First-principles data

Calculations on silver hopping between interstitial positions in sinoite (Si₂N₂O) (path: the lowest for long-range travel along one line, charge +1) with DFT-PBEsol (remark: not checked against measurements) yield a diffusion energy barrier of 0.63 eV, a migration volume (positive if pressure raises the barrier) of 6.5 Å3, a rate of change of the diffusion barrier with equibiaxial tensile strain in the (001) plane of -93 meV/% and a dE_m/dε (uniaxial stress ∥ [100], tensile ε > 0) of 3 meV/%.
Calculations on iridium diffusing by the vacancy mechanism in N1 Nb1 (P6̄m2) (on Nb's site, paired with a vacancy of Nb) with PBEsol on r²SCAN geometries (remark: not checked against measurements; activation energies built on it missed their lab check) yield an activation energy for migration within the (001) plane of 3.57 eV, an upper bound on the 3D migration barrier of 4.27 eV and a highest saddle-point energy for solute jumps, relative to the most stable solute–vacancy pair of 3.41 eV.
Calculations on molybdenum hopping between interstitial positions in wurtzite BeO (P6₃mc) (path: the lowest for long-range travel within one plane, charge +2) with DFT-PBEsol (remark: not checked against measurements) yield a diffusion energy barrier of 1.57 eV and a migration volume (positive if pressure raises the barrier) of -0.8 Å3.
With optB86b-vdW on r²SCAN geometries, we obtain for Y migration by the vacancy mechanism in RhSi (Pnma) (on Rh's site, paired with a vacancy of Rh, axes b < a < c) (remark: not checked against measurements; an upper bound; activation energies built on it missed their lab check) an Em along [010] of 2.36 eV and an upper bound on the 3D migration barrier of 2.82 eV.
Calculations on diffusion of the Al vacancy along the coincidence interface of IrAl(110) with O-terminated α-quartz SiO2(0001) (matched at 10:6 surface cells, rotated by 0°, SiO2 strained by 1.4% and -0.6%) with DFT-r2SCAN (remark: this method missed its lab check; an idealized interface) yield an Em along [001] of 2.61 eV, an Em along [11̄0] of 2.08 eV, a lowest activation energy for migration along the boundary minus that in the bulk of -0.43 eV and a migration barrier in the easiest direction minus the bulk's, plus the segregation energy of 1.25 eV.
With RPBE, we obtain for diffusion of the pair of substitutional B and a vacancy on Si sites in bulk C11b MoSi2 (remark: not checked against measurements) an energy barrier for migration of 0.55 eV.
With DFT-r2SCAN, we obtain for Ta migration by the interstitial mechanism in ZrB2 (P6/mmm) (remark: not checked against measurements) an activation energy for migration within the (001) plane of 1.88 eV and an upper bound on the 3D migration barrier of 2.35 eV.
With RPBE on r²SCAN geometries, we obtain for beryllium hopping between interstitial positions in Ni2 Si1 (Pnma) (axes b < a < c) (remark: not checked against measurements) an Em along [010] of 0.52 eV, an activation energy for migration within the (100) plane of 0.80 eV, a migration barrier in all three dimensions of 0.85 eV and a solution energy at the highest saddle point, relative to bulk Be of 2.48 eV.
With DFT-r2SCAN, we obtain for potassium diffusing by the vacancy mechanism in Si2 Ta1 (P6₂22) (on Si's site, paired with a vacancy of Si) (remark: not checked against measurements; activation energies built on it missed their lab check) an Em along [001] of 2.64 eV, an upper bound on the 3D migration barrier of 2.85 eV and a highest saddle-point energy for solute jumps, relative to the most stable solute–vacancy pair of 2.47 eV.
Calculations on Zn migration by the vacancy mechanism in MoC (P-6m2) (on C's site, paired with a vacancy of C) with DFT-r2SCAN (remark: not checked against measurements; activation energies built on it missed their lab check) yield an activation energy for migration within the (001) plane of 2.17 eV, an upper bound on the 3D migration barrier of 4.84 eV and a highest saddle-point energy for solute jumps, relative to the most stable solute–vacancy pair of 0.94 eV.
With DFT-PBEsol, we obtain for diffusion of the interstitial H along the coincidence interface of NiAl(110) with Si-terminated 3C-SiC(111) (matched at 10:14 surface cells, rotated by 10.9°, SiC strained by 1.4% and -0.6%) (remark: the same calculation in r2SCAN missed its lab check; an idealized interface) an Em along [001] of 0.68 eV, an Em along [11̄0] of 0.81 eV, a lowest activation energy for migration along the boundary minus that in the bulk of 0.12 eV and a migration barrier in the easiest direction minus the bulk's, plus the segregation energy of -0.48 eV.
Calculations on vanadium hopping between interstitial positions in Ni1 Si2 (Fm3̄m) with PBEsol on r²SCAN geometries (remark: not checked against measurements; a lower path may be missing) yield a migration barrier in all three dimensions of 5.51 eV and a solution energy at the highest saddle point, relative to bulk V of 4.82 eV.
Calculations on As migration by the vacancy mechanism in zinc-blende GaP (F-43m) (path: the lowest for long-range travel, on P's site, paired with a vacancy of P, charge +1) with DFT-PBEsol (remark: not checked against measurements) yield a diffusion energy barrier of 2.52 eV, a migration volume (positive if pressure raises the barrier) of 4.7 Å3, a lowest slope of migration energy vs. tensile biaxial strain in the (001) plane among hop orientations of -144 meV/%, a strain derivative of the migration barrier for biaxial strain in the (001) plane (tensile positive), maximum over orientations of 195 meV/%, a (∂Em/∂ε)_min over orientations, uniaxial stress along [110], tension positive of -101 meV/% and a max. dE_m/dε over orientations (uniaxial stress ∥ [110], tensile ε > 0) of 119 meV/%.
Calculations on diffusion of the pair of substitutional Ag and a vacancy on Al sites along the Σ3 (112)[1-10] symmetric tilt grain boundary in L12 Al3Sc with DFT-r2SCAN (remark: not checked against measurements) yield an Em along [11̄0] of 1.19 eV, an Em along [111̄] of 1.09 eV, a lowest activation energy for migration along the boundary minus that in the bulk of -0.01 eV and a migration barrier in the easiest direction minus the bulk's, plus the segregation energy of -0.35 eV.
Calculations on lithium hopping between interstitial positions in C1 Ti1 (Fm3̄m) with DFT-r2SCAN (remark: not checked against measurements) yield a migration barrier in all three dimensions of 1.56 eV and a solution energy at the highest saddle point, relative to bulk Li of 5.32 eV.
With DFT-PBEsol, we obtain for an adsorbed Si atom on C11b WSi₂(112) with Si termination (top atoms shifted to the lowest form found in the cut's own cell) (remark: the same calculation in r2SCAN missed its lab check on pure metals' adatoms; this form of the face wouldn't be stable in equilibrium) a migration barrier parallel to [111̄] of 0.91 eV and a migration energy barrier transverse to [111̄] of 0.59 eV.